DFT results

Calculations on the reaction Si-N + HBr → Si-Br + H-N of one molecule with one Si-N bond in amorphous silicon nitride with excess silicon and 13 at.% incorporated H (SiN:H, simulated as Si₅₂N₅₆H₁₆) (at one 1.78 Å bond selected for its low-energy transition state, attacked Si coordinated to 3 N and 1 Si, leaving N to 3 Si at 103° and 113° to that bond) with r2SCAN+rVV10 (remark: this method missed its lab check on reaction energies; the glass is a bond-switching model; the attacked bond doesn't fully break) yield a free energy of reaction (each gas at 1 bar, 25 °C) of -0.11 eV, a free energy of reaction (each gas at 1 bar, 400 °C) of 0.48 eV and a free energy of reaction (each gas at 1 bar, 900 °C) of 1.24 eV.
Calculations on Ru on Zr's site in monoclinic ZrO2 [P21/c] (charge +2, spin 1, about C1 symmetry, nucleus: O with 1 Ru at 2.01 Å and 3 Zr at 2.21 to 2.34 Å, 2.01 Å from the atom with the most spin) with HSE06 (remark: the ground state is unsure) yield a net p spin on the atom (in its PAW sphere) of 0.029 electrons.
Calculations on an O atom (in C6H15O3Si; bonded to C and Si, and to Hf of the surface) of reacted Si(OEt)4 (split into C6H15O3Si (on Hf and O) and C2H5O (on Hf)) on monoclinic HfO₂ with a fluorinated (001) face carrying bridging fluorine at an areal density of 7.6 nm⁻² (surface concentration Γ = 0.95 nm⁻²) with r2SCAN+rVV10 (remark: one of several forms of this termination; the surface is metastable, as it has a lower form; other products may be lower) yield a bond length O-C of 1.49 Å, a bond length O-Si of 1.68 Å, a bond length O-Hf (to the surface) of 2.33 Å and a height above the adsorbate-free surface's top heavy atom of 1.0 Å.
With r2SCAN, we obtain for the point defect Li_W in trigonal ditungsten carbide [P3̄1m, trigonal] (remark: not checked against measurements) a solution energy (against bulk Li and bulk W) of -0.26 eV.
Calculations on the reaction N-H* + CoCp(CO)2 → N-Co(CO)2* + CpH (first ligand exchange) on β-Si3N4(0001) with 6.0 NH2 and 6.0 NH per nm² (1.50 nm² cell) with RPBE//r2SCAN+rVV10 (remark: r2SCAN+rVV10 missed its lab check on barriers; the path ends above the lowest product, and the step's own rise may be far lower) yield an overall barrier (largest rise from any state to a later one, desorption included) of 2.83 eV.
With PBEsol, we obtain for the band of the symmetric C-H stretch of CH2 bonded to C and Ir (one mode per cell) at the reacting site after the step ZnEt* → Zn* + Et* (earlier: ZnEt2 dissociates at its bond to Et) on Ir(111) (clean) (cell area 1.0 nm²) (remark: the product may have lower forms) a mean length of the stretching bonds of 1.104 Å.
Calculations on Cd on Ga's site in β-Ga2O3 [C2/m] (octahedral Ga site, charge -1, no free-carrier scattering, 1e20 defects/cm³) with PBEsol (partly with r2SCAN force constants) + T-matrix and Boltzmann transport (remark: the same calculation in r2SCAN missed its lab check on dopants that give free carriers; the longest shear waves are probably too slow) yield a mean phonon-defect scattering rate from the mass change alone (1 THz) of 0.037 ns⁻¹.
With r2SCAN on HSE06 geometries, we obtain for the point defect Y_Zr in zircon-type ZrSiO₄ (charge 0, spin 1/2, about C1 symmetry, nucleus: O with 1 Si at 1.66 Å and 2 Zr at 2.13 to 2.83 Å, with the most spin) (remark: the defect's images may have set the spin's place) a quadrupole coupling eQVzz/h of ¹⁷O of -7.72 MHz and a net spin on the atom (in its Voronoi cell) of 0.481 electrons.
With DD-PBE0 on HSE06 geometries, we obtain for the (N_O + B_Si) complex in sinoite (disilicon dinitride oxide) (charge 0, spin 1, about C1 symmetry, nucleus: N with 1 B at 1.55 Å and 2 Si at 1.72 to 1.73 Å, 2.53 Å from the atom with the most spin) an isotropic ¹⁴N hyperfine coupling a of 2.53 MHz, an axial ¹⁴N hyperfine coupling b (A∥ = a + 2b) of 1.63 MHz, a quadrupole coupling eQVzz/h of ¹⁴N of -2.23 MHz and a net spin on the atom (in its Voronoi cell) of 0.052 electrons.
Calculations on the point defect Y_Ti in rhombohedral barium titanate with HSE06 (remark: not checked against measurements) yield a highest stable charge of 1 e and a lowest stable charge of -1 e.
With r2SCAN+rVV10 with HSE06 band edges, we obtain for the point defect Cu_Mo in 2H-molybdenum diselenide (remark: less sure for a partly filled d or f shell; this method missed its lab check) a transition level above valence band (0/-1) of 0.53 eV, a transition level below conduction band (0/-1) of 0.86 eV, a transition level above valence band (-1/-2) of 1.05 eV and a transition level below conduction band (-1/-2) of 0.34 eV.
Calculations on perovskite SrTiO3 with 2 Pb for Sr in 8 formula units (one quasi-random cell, stress-free, space group Pm) with PBEsol (remark: not checked against measurements; its symmetry isn't settled) yield a lowest zone-center optical phonon (40-atom cell, no LO-TO splitting) of 23 cm-1 and a highest zone-center optical phonon (40-atom cell, no LO-TO splitting) of 816 cm-1.
With TASK, we obtain for interstitial O in the near-interface region of the Al₂SiO₅/GaN(0001) system (0.0 Å into the amorphous Al2SiO5 from interface 2, the N face, (000-1), of GaN against Al2SiO5, bonded to 1 Al + 3 Ga at charge +2, bonded to 1 Ga + 2 Si at charge -2) (remark: one site in one model; includes a wider rearrangement of the stack; the defect moves or rebonds away from this site; its depth differs with its charge; the same calculation in HSE06 missed its lab check) a transition level above valence band of GaN (+2/0) of 1.10 eV.
Calculations on the point defect Br_Sb in zinc-blende gallium antimonide [F4̄3m, cubic] with HSE06 (remark: a further charge may be stable) yield a highest stable charge of 2 e and a lowest stable charge of 0.00 e.
Calculations on the N₂H₄* + I* → NH₂NH* + HI* step on the (100) surface of HfN with mixed Hf/N termination with RPBE//rev-vdW-DF2 (remark: freeing the products takes more than this barrier; a lower minimum lies just before the saddle; probably too high; no saddle, and the path may rise further; a reactant or product has no intact minimum) yield an energy of the proposed path's top above the separately adsorbed reactants of 1.76 eV.
With HSE06-D3(BJ)//r2SCAN+rVV10, we obtain for the etch step (*Ge)SiHCl2 → *GeH + SiCl2(g) (SiCl2 leaving) on H/Ge(111) at a coverage of one H on every top-layer Ge atom (1.25 nm² surface cell) (remark: its k-points omit Γ, so the gap may be too wide) a lowest unoccupied level of the slab (after the step, with any gaseous product gone, relative to vacuum) of -3.05 eV.
With harmonic transition-state theory on optB88-vdW//rev-vdW-DF2, we obtain for the reaction Nb(CH₃)₃Cl₂* → Nb(CH₂)(CH₃)₂Cl₂* + H* on Si-terminated NbSi₂(101̄2) precovered with 9.8 H per nm² (surface cell area 1.53 nm²) (remark: the same calculation in rev-vdW-DF2 missed its lab check on clean surfaces' barriers; the layer rearranges into a higher form than its reference, and a lower one may exist; the surface itself rearranges; may be too fast, as any rise to the separated fragments isn't counted) a log10 of the forward rate constant in s⁻¹ (200 °C) of 8.1, a log10 of the forward rate constant in s⁻¹ (300 °C) of 8.9 and a log10 of the forward rate constant in s⁻¹ (400 °C) of 9.6.
With r2SCAN+rVV10, we obtain for the reaction O(surface) + Br2(g) → 2 Br(surface) + 1/2 O2(g) on La₂O₃(0001) (hexagonal), starting from the bare surface, with 5.8 O per square nanometre exchanged for 2 Br apiece (1.20 nm² surface cell) (remark: not checked against measurements; a rebuilt layer, which a real surface needn't reach) a mean reaction energy (from zero up to this coverage) of -1.60 eV.
With HSE06 ΔSCF, we obtain for an added Sb atom (bonded to 1 O at 2.02 Å, 1 Si at 2.56 Å and 1 Ge at 2.58 Å; 0.3 Å into the Si0.75Ge0.25 from the Si0.75Ge0.25/SiO2 interface at the channel's upper face) at a Si dangling bond (backed by one Ge, one O and one Si) with Sb in place of the Si (charge 0; 0.3 Å into the Si0.75Ge0.25 from the Si0.75Ge0.25/SiO2 interface at the channel's upper face) in a stack of HfO₂/SiO₂ on Si₀.₇₅Ge₀.₂₅(001) pseudomorphically strained to Si (remark: atoms' shifts narrowly missed their lab check; one small model of the interface; the alloy is an ordered stand-in) a difference of the Sb 3d binding energy from that of gaseous SbH3 (the solid's counted from the valence band maximum of Si0.75Ge0.25, and the gas's from the vacuum level) of -7.14 eV.
With RPBE on rescaled rev-vdW-DF2 geometries, we obtain for one Rh-for-Si substitution 4.5 Å deep in IrSi(011) with Si termination (b < a < c setting) (remark: the same calculation in rev-vdW-DF2 missed its lab check on pure metals; a whole plane shifted sideways, so it may depend on the slab's size) a substitution energy (Rh taken from solid Rh, Si returned to solid Si) of 2.90 eV.
With r2SCAN ΔSCF on r2SCAN+rVV10 geometries, we obtain for a surface Pt atom (bonded to 9 Pt, and to Hf of the adsorbate; 0.1 Å above the adsorbate-free surface's top heavy atom) beside intact adsorbed HfCl4 on Pt(111) (clean surface) (surface concentration Γ = 0.94 nm⁻²) (remark: its lab check passed, but had no case like this) a core-level Pt 4f7/2 binding energy (from the Fermi level, calibrated to one measured line) of 71.44 eV, a core-level Pt 4f7/2 binding-energy shift (relative to the substrate's own line) of 0.38 eV, an initial-state part of the Pt 4f7/2 shift (relative to the substrate's own line) of -0.09 eV and a final-state (screening) part of the Pt 4f7/2 shift (relative to the substrate's own line) of 0.47 eV.
With r2SCAN+rVV10//rev-vdW-DF2, we obtain for cyclo[CH(Si)CHCHCHCH] adsorbed on Ni/Si-terminated NiSi(010) (axes b < a < c) (remark: the same calculation in rev-vdW-DF2 missed its lab check) a formation energy (against SiH4(g), CH4(g) and H2(g)) of 4.46 eV.
With r2SCAN, we obtain for the substitutional-interstitial Ru-O pair (Ru on the Mo site) in cubic molybdenum [Im3̄m, cubic] (108-site supercell, pair separation 4.84 Å, 1 common host neighbor, O coordinated by 6 Mo) a change in the relaxation volume on pairing of -0.4 Å³, a largest displacement of a host atom of 0.43 Å, a Bader charge of Ru of -0.80 e, a shortest Ru-Mo distance of 2.68 Å, a displacement of Ru off the lattice site of 0.16 Å and a Bader charge of O of -1.28 e.
Calculations on Zn₀.₆₇Mg₀.₃₃O in the flat-layer P6_3/mmc-type hexagonal structure (planarity imposed), cation sites 2.08% occupied by Si and 2.08% vacant for charge neutrality (stress-free, Zn₃₀Mg₁₆SiO₄₈ SQS supercell, one configuration) with PBEsol (remark: not checked against measurements) yield an energy relative to the wurtzite phase of 43.0 meV per formula unit.